Simulation summary

Within Stillinger-Weber (force field), HgZn3Se2Te2 [#25] (-0.5% biaxial strain in the (001) plane) is found to have a strain energy of 0.344 meV per atom and an average in-plane stress (σ_xx + σ_yy)/2 (tensile > 0) of -0.409 GPa.